Relaxed structures from a DFT study of these cases:
- an N vacancy with added H near the interface of Si3N4 on the polar faces of GaN
- an N vacancy near the interface of Si3N4 on the polar faces of GaN

They can include metastable forms and reference structures, such as a clean host or a free molecule. Learned potentials proposed many of the starting structures, and made any amorphous part.

A periodic cell (Ga75H22N145Si50, charge -2), relaxed in r2SCAN:
292
Lattice="11.4786 0 0 -0.4415 11.4701 0 -0.2932 -0.2245 23.9293" pbc="T T T"
H 7.174 10.331 0.029
N 10.155 1.232 0.465
N 0.005 6.614 0.58
N 9.169 4.404 0.707
N 6.988 1.975 0.818
N 6.119 4.999 0.782
N 2.151 8.858 0.818
N 10.525 9.633 0.78
N 4.302 11.099 0.78
N 1.676 0.439 0.859
N 3.833 2.732 0.854
N 0.742 3.565 0.868
N 3.039 5.782 0.881
N 8.288 7.36 0.929
N 5.248 8.085 0.888
N 7.402 10.412 1.013
Ga 8.738 2.497 1.249
Ga 10.117 7.839 1.348
Ga 9.218 10.975 1.304
Ga 3.372 0.911 1.434
Ga 0.388 1.678 1.369
Ga 5.682 3.184 1.403
Ga 10.931 4.873 1.437
Ga 4.736 6.27 1.412
Ga 1.762 7.033 1.359
Ga 0.828 10.185 1.369
Ga 6.516 0.282 1.451
Ga 2.566 4.087 1.466
Ga 7.834 5.566 1.462
Ga 6.984 8.623 1.545
Ga 3.901 9.351 1.47
N 0.341 1.741 3.346
N 8.784 2.506 3.276
N 1.673 7.092 3.349
N 10.087 7.848 3.311
N 9.205 10.938 3.291
N 6.519 0.201 3.405
N 3.462 0.952 3.396
N 5.641 3.266 3.369
N 2.554 4.005 3.411
N 10.949 4.832 3.356
N 7.86 5.553 3.384
N 4.798 6.321 3.383
N 3.892 9.367 3.396
N 0.798 10.122 3.35
N 6.985 8.615 3.453
Ga 1.67 0.45 3.972
Ga 10.076 1.235 3.989
Ga 6.998 2.001 3.954
Ga 3.887 2.737 4.019
Ga 0.788 3.509 3.997
Ga 9.192 4.268 3.984
Ga 6.086 5.034 4.015
Ga 3.006 5.809 3.974
Ga -0.07 6.605 4.014
Ga 8.333 7.338 4.011
Ga 5.212 8.089 4.044
Ga 2.105 8.863 4.008
Ga 10.514 9.648 3.965
Ga 7.442 10.429 3.996
Ga 4.328 11.16 4.043
N 1.672 0.456 5.945
N 6.99 1.989 5.925
N 0.792 3.51 5.949
N 9.193 4.276 5.933
N 3.003 5.805 5.937
N 8.322 7.343 5.948
N 10.509 9.646 5.922
N 7.439 10.413 5.947
N 10.076 1.221 5.951
N 3.885 2.745 5.969
N 6.098 5.034 5.954
N -0.088 6.582 5.959
N 5.21 8.096 5.976
N 2.112 8.873 5.955
N 4.327 11.16 5.986
Ga 6.546 0.207 6.588
Ga 3.429 0.966 6.608
Ga 0.365 1.729 6.615
Ga 8.746 2.491 6.58
Ga 5.655 3.246 6.587
Ga 2.559 4.023 6.595
Ga 10.96 4.784 6.584
Ga 7.863 5.555 6.565
Ga 4.765 6.3 6.588
Ga 1.693 7.083 6.584
Ga 10.078 7.879 6.595
Ga 6.987 8.625 6.567
Ga 3.877 9.371 6.596
Ga 0.789 10.15 6.604
Ga 9.2 10.908 6.605
N 6.538 0.192 8.544
N 8.744 2.495 8.524
N 5.647 3.241 8.533
N 2.558 4.017 8.548
N 10.968 4.778 8.527
N 7.856 5.565 8.499
N 4.769 6.286 8.525
N 1.691 7.079 8.52
N 10.076 7.904 8.536
N 6.98 8.624 8.503
N 3.875 9.354 8.526
N 3.427 0.967 8.555
N 0.375 1.726 8.58
N 0.792 10.145 8.563
N 9.2 10.903 8.56
Ga 9.181 4.298 9.126
Ga -0.092 6.593 9.114
Ga 8.306 7.354 9.136
Ga 5.219 8.078 9.126
Ga 10.074 1.223 9.182
Ga 6.977 1.983 9.172
Ga 3.877 2.748 9.214
Ga 0.816 3.511 9.241
Ga 6.102 5.022 9.165
Ga 3 5.798 9.193
Ga 2.111 8.858 9.195
Ga 7.431 10.387 9.186
Ga 4.302 11.141 9.152
Ga 1.689 0.433 9.268
Ga 10.531 9.67 9.287
N 9.166 4.332 11.043
N -0.128 6.617 11.014
N 8.301 7.37 11.048
N 5.234 8.041 11.041
N 10.058 1.236 11.11
N 6.98 1.972 11.126
N 6.107 4.993 11.111
N 2.993 5.802 11.128
N 2.122 8.828 11.125
N 7.425 10.378 11.146
N 4.27 11.1 11.073
N 1.699 0.411 11.227
N 3.876 2.754 11.159
N 0.81 3.524 11.233
N 10.54 9.721 11.304
Ga 6.471 0.157 11.663
Ga 8.765 2.55 11.684
Ga 10.93 4.857 11.654
Ga 7.84 5.613 11.734
Ga 4.777 6.277 11.744
Ga 1.615 7.04 11.733
Ga 6.956 8.578 11.746
Ga 3.915 9.286 11.698
Ga 0.348 1.694 11.838
Ga 5.646 3.221 11.767
Ga 10.049 7.886 11.752
Ga 3.466 0.95 11.851
Ga 2.592 4.059 11.931
Ga 9.133 10.99 11.857
Ga 0.923 10.086 12.026
H 3.67 1.065 13.408
H 0.239 1.464 13.372
N 6.197 0.066 13.497
N 8.983 2.912 13.528
N 10.745 5.171 13.578
N 4.995 6.155 13.639
N 1.274 7.093 13.593
N 9.902 7.786 13.641
N 6.911 8.281 13.641
N 4.025 8.74 13.599
N 8.03 5.723 13.653
N 5.608 3.168 13.843
N 2.947 4.28 13.795
N 9.123 -0.02 13.87
N 1.55 9.753 13.897
H 6.571 3.473 14.038
H -0.05 4.515 13.996
H 4.114 9.659 14.05
Si 9.13 4.534 14.086
Si -0.282 6.816 14.25
Si 8.309 7.385 14.191
Si 5.359 7.698 14.293
Si 2.355 8.216 14.338
H 0.444 2.597 14.43
Si 4.537 4.692 14.375
H 9.4 10.933 14.439
Si 5.733 1.399 14.543
Si 7.058 11.166 14.534
Si 8.938 1.683 14.701
N 0.546 3.351 15.111
N 7.352 1.367 15.277
Si 2.157 3.879 15.261
Si 0.989 10.432 15.31
N 1.637 0.661 15.55
N 9.199 4.229 15.743
N 10.742 10.559 15.674
N 4.818 0.6 15.836
N 3.347 2.741 15.846
N 2.872 7.638 15.768
N 10.184 1.748 15.9
N 8.357 7.789 15.898
N 6.837 10.294 15.942
N -0.448 6.74 16.003
N 5.484 7.935 16.01
N 4.705 4.828 16.097
Si 10.638 3.388 16.176
Si -0.009 0.697 16.291
Si 3.115 1.16 16.274
H 9.027 4.997 16.38
N 1.892 5.169 16.407
Si 6.961 8.65 16.478
Si 9.746 7.545 16.895
N 1.328 9.701 16.885
Si 5.665 11.263 16.857
Si 4.514 3.34 17
Si 3.959 8.01 16.954
H 6.56 2.317 17.181
Si 3.402 5.397 17.175
Si 0.469 5.721 17.159
Si -0.286 10.074 17.293
H 4.79 10.311 17.53
N 11.046 4.161 17.614
N 5.729 2.417 17.763
N 2.763 1.307 17.946
H 6.773 6.061 17.862
N 10.257 8.865 17.929
N -0.07 0.227 18
N 9.371 6.389 18.093
N 3.969 6.659 18.118
N 3.464 3.99 18.195
N 7.076 8.856 18.176
Si 2.56 9.508 18.161
N 7.152 0.341 18.254
H 2.581 0.424 18.433
H 8.8 2.003 18.635
N 0.581 6.657 18.622
Si 7.904 5.97 18.802
Si 7.463 10.411 18.932
Si 2.687 2.695 18.953
N 9.686 2.141 19.122
Si 10.05 3.83 19.058
Si 6.033 1.339 19.209
N 8.332 4.399 19.347
Si 10.455 0.633 19.421
Si 10.542 6.452 19.375
N 2.149 8.56 19.6
Si 10.169 9.255 19.631
N 9.057 10.638 19.56
Si 6.514 8.153 19.706
Si 4.225 6.293 19.804
N 5.109 0.028 19.977
N 1.272 2.976 19.961
N 10.889 4.915 20.105
Si 1.557 7.099 20.061
N 3.791 2.336 20.193
N 5.417 4.94 20.193
N 7.508 6.876 20.245
N 4.912 7.957 20.248
N 9.932 7.738 20.333
N 6.69 9.776 20.344
N 6.399 2.531 20.439
N 2.539 5.718 20.352
Si 1.831 10.103 20.352
Si 7.095 4.087 20.468
N 0.058 9.891 20.478
N 2.183 0.367 20.613
Si 1.107 4.578 20.633
Si 3.828 0.743 20.833
Si 4.875 3.411 20.78
Si 4.847 9.791 20.815
H -0.3 10.672 21.033
Si 1.158 1.595 21.094
N 11.02 0.927 21.176
Si 8.709 7.37 21.469
H 0.25 8.234 21.581
N 3.244 9.998 21.616
N 0.686 7.315 21.667
Si 7.309 10.091 21.941
N 8.393 0.284 22.16
N 7.349 4.342 22.208
N 0.728 4.806 22.348
N 8.241 8.735 22.349
N 4.507 3.69 22.447
N 9.523 6.017 22.396
N 5.599 10.167 22.449
H 7.584 0.82 22.495
N 4.15 0.993 22.515
Si 9.826 1.252 22.487
N 1.683 2.328 22.58
N 10.1 3.022 22.554
H 5.497 6.169 22.601
Si -0.2 6.213 22.682
Si 8.954 4.394 22.854
Si 4.1 10.864 22.944
Si 5.776 4.762 22.956
Si 3.437 2.436 23.052
Si 0.365 3.341 23.072
H 1.906 8.626 23.724
H 10.147 9.382 23.688
H 7.952 7.29 23.845
H 4.996 7.912 23.797

A periodic cell (Ga75H22N145Si50, charge -1, net moment 1 μB), relaxed in r2SCAN:
292
Lattice="11.4786 0 0 -0.4415 11.4701 0 -0.2932 -0.2245 23.9293" pbc="T T T"
H 7.191 10.323 0.03
N 10.159 1.229 0.452
N 0.015 6.612 0.562
N 9.172 4.398 0.698
N 1.683 0.43 0.838
N 6.99 1.967 0.801
N 3.835 2.718 0.845
N 0.752 3.559 0.845
N 6.12 4.988 0.772
N 2.16 8.854 0.825
N 10.533 9.629 0.775
N 4.308 11.104 0.805
N 3.046 5.777 0.864
N 8.293 7.354 0.924
N 5.253 8.082 0.889
N 7.408 10.407 1.013
Ga 8.736 2.495 1.252
Ga 10.123 7.834 1.344
Ga 9.226 10.969 1.305
Ga 0.397 1.672 1.36
Ga 5.687 3.175 1.405
Ga 10.939 4.866 1.425
Ga 4.74 6.265 1.412
Ga 1.77 7.027 1.36
Ga 0.834 10.179 1.375
Ga 6.528 0.281 1.465
Ga 3.367 0.907 1.454
Ga 2.574 4.085 1.46
Ga 7.836 5.56 1.459
Ga 6.99 8.616 1.549
Ga 3.908 9.343 1.485
N 0.347 1.737 3.334
N 8.788 2.501 3.269
N 10.957 4.827 3.342
N 1.681 7.087 3.345
N 10.095 7.843 3.304
N 0.805 10.12 3.349
N 9.212 10.934 3.286
N 6.527 0.198 3.409
N 3.464 0.948 3.402
N 5.646 3.259 3.365
N 2.56 4.001 3.402
N 7.865 5.547 3.377
N 4.804 6.316 3.379
N 3.899 9.364 3.404
N 6.992 8.611 3.453
Ga 1.672 0.446 3.979
Ga 10.083 1.232 3.985
Ga 7.005 1.999 3.961
Ga 3.892 2.735 4.022
Ga 0.794 3.505 3.992
Ga 9.199 4.265 3.979
Ga 6.092 5.029 4.014
Ga 3.013 5.805 3.975
Ga -0.064 6.599 4.01
Ga 8.34 7.332 4.008
Ga 5.22 8.083 4.047
Ga 2.111 8.859 4.011
Ga 10.521 9.643 3.964
Ga 7.45 10.424 4
Ga 4.334 11.157 4.049
N 1.677 0.453 5.946
N 10.083 1.219 5.946
N 6.997 1.987 5.926
N 0.799 3.506 5.943
N 9.2 4.272 5.926
N 3.01 5.801 5.935
N 8.33 7.338 5.944
N 10.516 9.643 5.919
N 7.447 10.41 5.947
N 3.892 2.742 5.968
N 6.104 5.03 5.951
N -0.081 6.578 5.953
N 5.217 8.092 5.977
N 2.118 8.87 5.955
N 4.334 11.158 5.988
Ga 6.553 0.205 6.588
Ga 3.435 0.964 6.608
Ga 0.371 1.728 6.615
Ga 8.754 2.489 6.578
Ga 5.661 3.244 6.587
Ga 2.565 4.02 6.593
Ga 10.966 4.781 6.58
Ga 7.871 5.551 6.562
Ga 4.772 6.296 6.586
Ga 1.699 7.079 6.582
Ga 10.086 7.875 6.59
Ga 6.995 8.621 6.566
Ga 3.884 9.367 6.595
Ga 0.795 10.147 6.604
Ga 9.207 10.906 6.603
N 6.545 0.19 8.544
N 8.752 2.493 8.524
N 5.654 3.238 8.533
N 2.564 4.014 8.545
N 10.974 4.776 8.525
N 7.864 5.562 8.496
N 4.776 6.283 8.524
N 1.698 7.077 8.517
N 10.083 7.901 8.532
N 6.989 8.622 8.501
N 3.883 9.352 8.526
N 3.434 0.965 8.555
N 0.382 1.725 8.58
N 0.799 10.143 8.563
N 9.208 10.903 8.558
Ga 9.188 4.296 9.126
Ga -0.085 6.59 9.108
Ga 8.314 7.35 9.13
Ga 5.228 8.075 9.12
Ga 4.309 11.14 9.148
Ga 10.081 1.223 9.18
Ga 6.985 1.98 9.17
Ga 3.884 2.746 9.21
Ga 0.822 3.51 9.238
Ga 6.111 5.019 9.16
Ga 3.007 5.795 9.186
Ga 2.118 8.856 9.19
Ga 7.439 10.386 9.18
Ga 1.696 0.432 9.267
Ga 10.537 9.668 9.279
N 9.173 4.331 11.046
N -0.121 6.616 11.011
N 8.311 7.368 11.044
N 5.244 8.04 11.038
N 10.065 1.237 11.112
N 6.988 1.969 11.127
N 6.117 4.991 11.108
N 3 5.799 11.123
N 2.129 8.826 11.124
N 7.433 10.378 11.143
N 4.277 11.099 11.072
N 1.708 0.411 11.231
N 3.883 2.753 11.157
N 0.817 3.524 11.234
N 10.547 9.721 11.3
Ga 6.479 0.155 11.658
Ga 8.772 2.55 11.686
Ga 10.936 4.857 11.651
Ga 7.848 5.613 11.732
Ga 4.785 6.273 11.729
Ga 1.622 7.036 11.721
Ga 10.057 7.887 11.743
Ga 6.968 8.579 11.734
Ga 3.924 9.284 11.686
Ga 3.476 0.951 11.847
Ga 0.355 1.696 11.837
Ga 5.654 3.22 11.757
Ga 9.14 10.991 11.847
Ga 2.598 4.057 11.922
Ga 0.927 10.086 12.012
H 3.699 1.071 13.408
H 0.242 1.468 13.373
N 6.198 0.06 13.495
N 8.985 2.915 13.536
N 10.752 5.177 13.581
N 5.004 6.15 13.627
N 1.284 7.089 13.586
N 9.916 7.796 13.637
N 6.928 8.287 13.635
N 4.035 8.736 13.594
N 8.04 5.732 13.656
N 5.612 3.164 13.841
N 2.954 4.277 13.792
N 9.123 -0.013 13.874
N 1.55 9.746 13.903
H 6.576 3.465 14.036
H -0.041 4.521 13.993
H 4.129 9.657 14.04
Si 9.136 4.539 14.088
Si -0.274 6.823 14.242
Si 8.326 7.392 14.187
Si 5.382 7.693 14.264
Si 2.367 8.212 14.319
H 0.442 2.598 14.426
Si 4.547 4.687 14.36
H 9.395 10.935 14.436
Si 5.725 1.393 14.533
Si 7.059 11.167 14.531
Si 8.934 1.686 14.708
N 0.552 3.346 15.114
N 7.344 1.364 15.283
Si 2.161 3.877 15.251
Si 0.972 10.436 15.297
N 1.625 0.656 15.552
N 9.208 4.239 15.747
N 10.734 10.556 15.696
N 4.808 0.588 15.835
N 3.352 2.736 15.845
N 2.875 7.629 15.756
N 10.18 1.754 15.917
N 8.38 7.806 15.9
N 6.837 10.288 15.937
N -0.433 6.767 16.006
N 5.512 7.911 15.988
N 4.712 4.825 16.088
Si 10.645 3.398 16.175
Si -0.015 0.702 16.299
Si 3.11 1.154 16.265
H 9.038 5.013 16.379
N 1.898 5.17 16.404
Si 6.975 8.649 16.472
Si 5.65 11.24 16.842
Si 9.759 7.561 16.907
Si 4.006 7.952 16.907
N 1.319 9.717 16.892
Si 4.523 3.339 16.986
Si 0.482 5.744 17.148
H 6.534 2.267 17.178
Si 3.41 5.39 17.162
Si -0.3 10.079 17.311
H 4.783 10.269 17.501
N 11.059 4.184 17.61
N 5.708 2.394 17.764
H 6.786 6.056 17.849
N 2.7 1.327 17.927
N -0.066 0.226 18.025
N 10.268 8.878 17.983
Si 2.618 9.442 18.01
N 9.38 6.397 18.096
N 3.988 6.651 18.108
N 3.478 3.996 18.192
N 7.066 8.85 18.175
N 7.111 0.318 18.261
H 2.356 0.501 18.399
H 8.79 2.04 18.62
N 0.6 6.715 18.611
Si 7.907 5.974 18.802
Si 2.682 2.716 18.929
Si 7.441 10.403 18.938
Si 10.053 3.852 19.045
N 9.68 2.162 19.102
Si 5.991 1.309 19.204
N 8.335 4.403 19.348
Si 10.426 0.652 19.417
Si 10.555 6.476 19.37
N 2.034 8.818 19.574
N 9.037 10.653 19.571
Si 6.498 8.154 19.704
Si 10.141 9.271 19.701
Si 4.232 6.275 19.799
N 5.036 -0.054 19.969
N 1.296 2.997 19.959
Si 1.565 7.223 20.016
N 10.909 4.939 20.084
N 3.797 2.306 20.152
N 5.411 4.917 20.182
N 7.487 6.875 20.242
N 4.88 7.96 20.24
N 2.542 5.822 20.324
N 9.913 7.732 20.339
N 6.665 9.77 20.348
N 6.388 2.498 20.43
Si 7.096 4.059 20.461
N 2.163 0.299 20.556
Si 1.113 4.621 20.616
Si 1.69 10.052 20.744
Si 3.804 0.737 20.805
Si 4.873 3.388 20.772
Si 4.806 9.747 20.844
N -0.06 9.872 20.764
Si 1.15 1.591 21.066
N 11.009 0.946 21.154
H -0.444 10.705 21.222
Si 8.691 7.357 21.475
N 0.684 7.334 21.636
H 0.16 8.21 21.594
N 3.171 9.899 21.764
Si 7.288 10.087 21.941
N 8.38 0.28 22.162
N 7.346 4.324 22.197
N 0.751 4.805 22.33
N 8.219 8.729 22.342
N 4.497 3.663 22.431
N 9.528 6.008 22.383
N 5.564 10.155 22.445
H 7.581 0.812 22.528
N 4.114 0.959 22.486
Si 9.813 1.256 22.496
N 10.103 3.025 22.537
N 1.68 2.299 22.553
H 5.481 6.143 22.582
Si -0.186 6.209 22.671
Si 8.954 4.388 22.85
Si 3.43 2.413 23.05
Si 5.77 4.742 22.951
Si 4.084 10.851 22.99
Si 0.371 3.336 23.052
H 1.929 8.622 23.732
H 10.165 9.383 23.683
H 7.95 7.286 23.842
H 4.996 7.911 23.798

A periodic cell (Ga75H22N145Si50, charge -1, net moment 1 μB), relaxed in r2SCAN:
292
Lattice="11.4786 0 0 -0.4415 11.4701 0 -0.2932 -0.2245 23.9293" pbc="T T T"
H 7.208 10.307 0.028
N 10.172 1.196 0.463
N -0.014 6.58 0.557
N 9.143 4.374 0.663
N 1.69 0.401 0.843
N 6.982 1.947 0.789
N 6.119 4.979 0.757
N 3.035 5.748 0.841
N 2.157 8.827 0.823
N 10.536 9.606 0.779
N 4.321 11.064 0.818
N 3.811 2.689 0.876
N 0.729 3.522 0.867
N 8.289 7.341 0.923
N 5.252 8.059 0.88
N 7.413 10.387 1.013
Ga 8.731 2.471 1.254
Ga 1.758 6.998 1.35
Ga 9.232 10.947 1.322
Ga 0.4 1.634 1.389
Ga 5.682 3.158 1.401
Ga 10.91 4.837 1.426
Ga 4.728 6.244 1.409
Ga 10.116 7.819 1.357
Ga 0.835 10.155 1.388
Ga 6.54 0.264 1.478
Ga 3.369 0.872 1.478
Ga 2.556 4.067 1.474
Ga 7.832 5.548 1.456
Ga 3.906 9.31 1.497
Ga 6.986 8.599 1.553
N 8.792 2.497 3.267
N 10.954 4.818 3.34
N 1.685 7.078 3.334
N 10.1 7.839 3.309
N 9.22 10.927 3.295
N 6.536 0.194 3.416
N 3.474 0.937 3.416
N 0.358 1.724 3.35
N 5.651 3.255 3.359
N 2.561 3.997 3.409
N 7.869 5.543 3.372
N 4.805 6.309 3.372
N 3.905 9.353 3.409
N 0.814 10.111 3.357
N 6.995 8.606 3.454
Ga 1.683 0.436 3.996
Ga 10.086 1.228 3.99
Ga 7.012 1.998 3.965
Ga 3.899 2.731 4.023
Ga 0.796 3.5 3.999
Ga 9.201 4.26 3.985
Ga 6.097 5.025 4.012
Ga 3.016 5.801 3.98
Ga -0.058 6.591 4.007
Ga 8.346 7.329 4.011
Ga 2.118 8.848 4.015
Ga 10.529 9.638 3.974
Ga 7.459 10.419 4.007
Ga 5.226 8.075 4.052
Ga 4.346 11.148 4.057
N 7.012 1.999 5.931
N 0.816 3.516 5.949
N 9.218 4.283 5.932
N 3.028 5.81 5.939
N 8.348 7.349 5.947
N 10.536 9.652 5.928
N 1.697 0.461 5.958
N 10.099 1.23 5.95
N 3.91 2.752 5.971
N 6.12 5.041 5.951
N -0.06 6.587 5.951
N 5.235 8.101 5.983
N 2.138 8.877 5.96
N 7.463 10.421 5.953
N 4.353 11.166 5.996
Ga 6.571 0.219 6.591
Ga 3.455 0.976 6.611
Ga 0.388 1.739 6.613
Ga 8.771 2.502 6.578
Ga 5.679 3.256 6.588
Ga 2.583 4.031 6.594
Ga 10.986 4.795 6.581
Ga 7.888 5.563 6.558
Ga 4.79 6.306 6.587
Ga 1.718 7.089 6.582
Ga 10.108 7.883 6.586
Ga 7.014 8.633 6.565
Ga 3.902 9.378 6.599
Ga 0.816 10.156 6.608
Ga 9.226 10.918 6.601
N 8.778 2.522 8.528
N 5.68 3.267 8.541
N 11.009 4.808 8.532
N 7.89 5.591 8.496
N 4.803 6.311 8.531
N 1.732 7.102 8.522
N 10.121 7.923 8.533
N 7.019 8.652 8.506
N 3.911 9.381 8.537
N 6.569 0.223 8.552
N 3.463 0.994 8.563
N 0.41 1.752 8.58
N 2.594 4.04 8.553
N 0.832 10.168 8.572
N 9.235 10.931 8.56
Ga 9.222 4.328 9.11
Ga -0.045 6.62 9.114
Ga 8.352 7.379 9.113
Ga 5.259 8.104 9.11
Ga 4.338 11.173 9.15
Ga 10.112 1.252 9.172
Ga 7.014 2.012 9.17
Ga 3.913 2.774 9.211
Ga 0.851 3.535 9.232
Ga 6.141 5.049 9.152
Ga 3.035 5.82 9.186
Ga 2.147 8.879 9.187
Ga 7.465 10.422 9.174
Ga 1.724 0.464 9.26
Ga 10.565 9.696 9.265
N 9.222 4.384 11.033
N -0.052 6.663 11.031
N 8.368 7.412 11.031
N 5.287 8.084 11.038
N 10.106 1.282 11.106
N 7.026 2.021 11.14
N 6.158 5.04 11.111
N 3.04 5.836 11.135
N 2.171 8.858 11.138
N 7.464 10.435 11.145
N 4.31 11.144 11.084
N 1.743 0.457 11.231
N 3.924 2.795 11.169
N 0.858 3.562 11.236
N 10.587 9.767 11.298
Ga 10.985 4.898 11.635
Ga 6.509 0.21 11.666
Ga 8.819 2.602 11.662
Ga 5.692 3.273 11.748
Ga 7.897 5.659 11.702
Ga 4.825 6.318 11.708
Ga 10.115 7.932 11.724
Ga 7.026 8.628 11.69
Ga 3.965 9.328 11.656
Ga 0.389 1.74 11.837
Ga 1.683 7.074 11.751
Ga 9.178 11.04 11.832
Ga 3.506 0.996 11.857
Ga 2.632 4.09 11.919
Ga 0.961 10.138 11.97
H 3.691 1.138 13.419
H 0.286 1.542 13.381
N 6.206 0.152 13.511
N 9.079 2.993 13.501
N 10.829 5.244 13.573
N 8.103 5.792 13.627
N 5.024 6.224 13.623
N 10.011 7.846 13.628
N 7.014 8.326 13.587
N 4.108 8.794 13.614
N 1.407 7.137 13.675
N 2.981 4.339 13.799
N 9.16 0.076 13.859
N 5.635 3.266 13.893
N 1.633 9.823 13.902
H 0.019 4.571 13.982
H 4.242 9.751 13.976
H 6.599 3.577 14.071
Si 9.204 4.607 14.056
Si 8.412 7.441 14.139
Si 5.498 7.749 14.217
Si -0.2 6.867 14.26
Si 2.454 8.327 14.312
H 0.531 2.675 14.444
Si 4.565 4.76 14.351
H 9.428 11.022 14.425
Si 7.101 11.299 14.52
Si 5.784 1.503 14.555
Si 8.989 1.775 14.671
N 0.598 3.435 15.127
N 7.407 1.488 15.237
Si 2.189 4.008 15.278
Si 0.995 10.542 15.251
N 1.658 0.75 15.551
N 9.245 4.31 15.717
N 10.758 10.652 15.656
N 4.807 0.685 15.818
N 10.216 1.828 15.899
N 3.325 2.882 15.946
N 3.051 7.862 15.899
N 8.453 7.852 15.852
N 5.61 7.984 15.944
N 6.858 10.345 15.865
N -0.396 6.799 16.023
Si 10.672 3.462 16.147
N 4.601 5.079 16.086
Si 0.012 0.781 16.284
Si 3.14 1.261 16.269
H 9.054 5.073 16.355
N 1.927 5.363 16.362
Si 7.088 8.718 16.399
Si 3.373 6.262 16.617
Si 4.291 8.897 16.724
Si 5.457 11.053 16.716
N 1.365 9.812 16.825
Si 9.783 7.57 16.895
H 1.657 8.849 16.923
H 6.356 2.36 17.092
Si 4.385 3.615 17.073
Si 0.48 5.757 17.183
Si -0.274 10.134 17.268
N 11.071 4.204 17.604
N 5.606 2.572 17.75
H 6.713 6.11 17.801
N 2.763 1.243 17.945
N 10.317 8.892 17.92
N -0.023 0.275 17.995
N 6.896 0.247 18.123
N 9.323 6.412 18.074
N 7.124 8.928 18.107
H 2.319 0.401 18.282
N 3.752 6.558 18.299
N 3.32 3.951 18.364
H 8.74 1.995 18.619
N 0.537 6.701 18.655
Si 7.824 5.995 18.764
Si 3.701 8.192 18.839
Si 7.45 10.49 18.854
Si 2.614 2.565 19.014
Si 9.959 3.845 18.983
Si 5.887 1.331 19.087
N 9.641 2.153 19.067
N 8.225 4.392 19.255
Si 10.455 0.674 19.398
Si 3.773 5.224 19.401
Si 10.483 6.446 19.374
N 9.068 10.687 19.457
Si 6.545 8.281 19.637
Si 10.135 9.251 19.622
N 2.226 8.549 19.698
N 4.975 -0.017 19.894
N 1.157 2.83 19.955
N 4.89 8.383 20.021
N 5.296 4.675 20.134
N 10.775 4.883 20.072
Si 1.514 7.029 20.107
N 7.386 6.911 20.205
N 3.693 2.227 20.281
N 2.312 5.501 20.34
N 9.841 7.73 20.303
N 6.775 9.894 20.32
N 6.401 2.352 20.41
Si 7.012 3.974 20.38
N 2.128 0.193 20.549
Si 0.915 4.437 20.631
N 0.005 9.77 20.612
Si 1.76 9.928 20.69
Si 4.931 9.963 20.797
Si 3.745 0.624 20.873
Si 4.894 3.163 20.888
Si 1.117 1.473 21.105
H -0.353 10.611 21.088
N 10.987 0.843 21.166
Si 8.634 7.351 21.458
N 0.616 7.236 21.646
H 0.137 8.135 21.575
N 3.242 9.969 21.713
Si 7.339 10.121 21.94
N 7.296 4.275 22.118
N 8.393 0.283 22.179
N 0.618 4.72 22.336
N 8.202 8.724 22.332
N 9.452 5.983 22.358
N 5.616 10.232 22.417
H 7.589 0.808 22.542
N 4.096 0.928 22.528
Si 9.817 1.208 22.524
N 10.06 2.962 22.527
N 4.516 3.575 22.495
H 5.428 6.088 22.513
N 1.644 2.241 22.567
Si -0.268 6.144 22.693
Si 8.9 4.338 22.813
Si 5.751 4.712 22.943
Si 4.113 10.837 23.017
Si 3.391 2.369 23.091
Si 0.316 3.26 23.086
H 1.924 8.605 23.732
H 10.175 9.368 23.687
H 7.953 7.266 23.842
H 4.991 7.881 23.789
